Computed values

(1 1 0)-oriented Ti₄Ta₄W₃ surface (space group C2/m, #12), 8.9 Å thick film; r²SCAN; work function φ 4.35 eV
(0001)-oriented MnNi₃ surface (space group R3̄m, #166), 10.1 Å thick film; PBEsol; work function φ 5.02 eV
Pb4CdS3Se2 (space group I4mm), (100) surface, 6.3 Å film; PBEsol; work function φ 4.31 eV
Nb₃Se₂, neutral Nb vacancy (10-fold site) in a sheet, periodic cell with 45 atoms; r2SCAN+SOC; work function φ 4.14 eV
(101̄0)-oriented Ti₆In₂O surface (space group P3̄m1, #164), 20.3 Å thick film; PBEsol; work function φ 4.19 eV
(1 0 0)-oriented Ti₂Ir surface (space group I4/mmm, #139), 7.6 Å thick film; r²SCAN; work function φ 3.82 eV
(0 0 1)-oriented Au₅Zn₂ surface (space group C2/c, #15), 11.0 Å thick film; r2SCAN+D3(BJ)-ATM; work function φ 4.73 eV
(3 1 1)-oriented cubic Ca₂Sn surface, 11.3 Å thick film; BEEF-vdW; work function φ 3.40 eV
IrB (space group Cmcm), (100) surface, 4.0 Å film; PBEsol; work function φ 5.30 eV
(1 0 0)-oriented Mg₅LaY₂ surface (space group I4/mmm, #139), 13.2 Å thick film; PBEsol; work function φ 3.51 eV
CuAl₈, (100) film, ~8 Å thick ({110} of the parent cubic lattice), outermost Al replaced by Ga; LDA; work function φ 4.08 eV
WTiSi2 (space group Pmn21), (100) surface, 4.0 Å film; LDA; work function φ 4.58 eV